DFT results

IGZO (space group P2/m, no. 10), gallium-site osmium (OsGa), cation-ordered structure, lowest-energy configuration for each charge state
functional: DD-r²SCAN
remark: the spin is unsure; not checked against measurements
transition level above valence band (+2/+1): 2.41 eV
pressure coefficient of the transition level's height above the valence band (+2/+1): -19 meV/GPa
pressure coefficient of the transition level's depth below the conduction band (+2/+1): 42 meV/GPa

hafnium silicate (space group I4_1/amd, no. 141), molybdenum interstitial (Mo(i))
functional: HSE
remark: a lower state may be missing; less sure for a partly filled d or f shell; the host's gap may be too narrow; this method missed its lab check
transition level above valence band (+5/+3): 2.00 eV
transition level below conduction band (+5/+3): 5.22 eV
transition level above valence band (+3/+2): 2.98 eV
transition level below conduction band (+3/+2): 4.24 eV
transition level above valence band (+2/+1): 4.16 eV
transition level below conduction band (+2/+1): 3.06 eV

4H-silicon carbide, silicon divacancy (VSi–VSi), first defect on the hexagonal (h) and second on the cubic (k) Si site, net magnetic moment 6 μB at q = -2 and 5 μB at q = -3, not the lowest-energy form but a metastable one at q = -2 and -3
functional: DD-r²SCAN
remark: the same atoms are lower as another defect; the pair isn't bound at some charges
transition level above valence band (-2/-3): 2.84 eV
transition level below conduction band (-2/-3): 0.67 eV

anatase titanium dioxide, titanium-site phosphorus (PTi)
functional: r²SCAN with HSE06 band edges + a hydrogenic model with r²SCAN's band mass
remark: the host's gap is unsure; this method missed its lab check
transition level above valence band (+1/0): 3.63 eV
transition level below conduction band (+1/0): 0.00 eV

wurtzite GaN (space group P63mc), interstitial Mo, net spin 0 μB at charge +4 and 1 μB at charge +3, in a metastable form at charge +3
functional: HSE
transition level above valence band (+4/+3): 1.03 eV
transition level below conduction band (+4/+3): 2.19 eV

HZO (space group P-1, no. 2), hafnium-site lead (PbHf), alloy with an ordered atomic arrangement
functional: DD-RSH-CAM
remark: spin-orbit coupling matters here, and is left out
transition level above valence band (0/-2): 3.83 eV
transition level below conduction band (0/-2): 2.69 eV

h-boron nitride, boron-site arsenic (AsB)
functional: r²SCAN+rVV10 with HSE06 band edges
remark: an unsure finite-size correction; the host's gap may be too narrow
transition level above valence band (+2/+1): 0.43 eV
transition level below conduction band (+2/+1): 5.08 eV

corundum-type gallium oxide, gallium-site yttrium (YGa)
functional: HSE
remark: the carriers may be the host's own; a charge may not be stable; the host's gap may be too narrow
transition level above valence band (+2/0): 0.40 eV
transition level below conduction band (+2/0): 4.23 eV

baddeleyite-type hafnium oxide, hydrogen interstitial adjacent to a hydrogen interstitial (H(i)–H(i)), net spin moment: 0 μB for charge +2, 1 μB for charge +1
functional: HSE
remark: one charge is never the lowest (negative U); the pair isn't bound at some charges
transition level above valence band (+2/+1): 5.32 eV
transition level below conduction band (+2/+1): 0.40 eV

C (space group Fd-3m), Ti on C's site, in its lowest form at each charge
functional: r²SCAN
remark: one charge would lose its carrier to a band
transition level above valence band (+1/0): -0.29 eV
pressure coefficient of the transition level's height above the valence band (+1/0): 0 meV/GPa
pressure coefficient of the transition level's depth below the conduction band (+1/0): 6 meV/GPa

InAl7N8 (space group Cm, no. 8), aluminum-site zirconium (ZrAl), ordered alloy, Wyckoff position 4b, coordinated by 4 N at an average distance of 1.90 Å
functional: HSE
remark: less sure for a partly filled d or f shell; the host's gap may be too narrow; this method missed its lab check
transition level above valence band (+1/0): 4.23 eV
transition level below conduction band (+1/0): 0.32 eV

Ta on Zr's site beside an adatom of H in free-standing monolayer 1T-ZrS2
functional: dielectric-dependent range-separated hybrid r²SCAN
remark: depends on the cell's size; the same atoms are lower as another defect; such values missed their lab check
transition level above valence band (0/-1): 2.51 eV
transition level below conduction band (0/-1): 0.35 eV
transition level relative to the vacuum level (0/-1): -5.00 eV